## NiSi (nickel monosilicide) (space group No. 59), (100)-oriented surface, 10.4 Å film
DFT-PBEsol results
surface energy per unit area: 1.78 J m-2

## ordered In$_{0.5}$Al$_{0.25}$Ga$_{0.25}$P$_{0.75}$As$_{0.25}$ (space group No. 25)
DFT-r2SCAN results
mean electronic dielectric constant ε$_∞$: 9.365
directionally averaged long-wavelength refractive index: 3.060

## ordered Ge$_{0.1}$Si$_{0.9}$ (space group No. 119)
DFT-PBEsol results
unit cell dimension a: 3.862 Å
c lattice constant: 27.22 Å

## ZnIn$_2$ (101) surface (space group No. 140), 10.5 Å film
DFT-PBEsol results
average nearest-neighbor distance: 2.799 Å
geometric slab thickness excluding atomic radii: 9.138 Å
shortest interatomic distance d$_{min}$: 2.627 Å

## baddeleyite-type titania, Nb$_{Ti}$ defect, 12.5% Nb
DFT-PBE results
remark: doubtful: the moment doesn't fit the electron count, so bands are partly filled on this k-mesh
total magnetic moment per cell: 0.681 μ_B
max. atomic spin moment m$_s$: 0.094 μ_B

## K2MoO4 (space group P-1), Rb substituting for K (site 2 of 2), 1 in 8
HSE06@PBE results
calculated widest band gap in the vicinity of the Fermi level: 6.144 eV
calculated occupied-unoccupied gap: 6.144 eV

## FeNi4 (space group C2/m), Pt substituting for Ni, 1 in 24
PET-OMat-S (machine-learned potential) results
substitution energy E$_{sub}$: -0.24 eV

## Y$_3$Sc$_2$GaN$_6$ (space group No. 156), neutral V$_{Y}$ defect (site 3 of 3), 36-atom cell
DFT-PBEsol results
average outward displacement of the defect's nearest neighbors: 0.173 Å
largest displacement of a host atom: 0.187 Å

## Sc3InN4 (space group P4/mmm), (110) surface, 4.6 Å film
DFT-PBE results
conduction band minimum below the vacuum level: 2.84 eV

## CuPt-ordered In$_{0.5}$Ga$_{0.5}$Sb
DFT-PBEsol results
average volume per atom: 32.4 Å3/atom

## CsCl-type LiHg (space group No. 221), neutral V$_{Hg}$ defect, 32-atom cell
DFT-PBE results
density of states within about 0.4 eV of the Fermi energy: 0.337 states/eV per atom

## C16 Zr$_2$Ni (101) surface (space group No. 140), 4.1 Å film
DFT-PBE results
density of states within about 0.2 eV of the Fermi energy: 1.240 states/eV per atom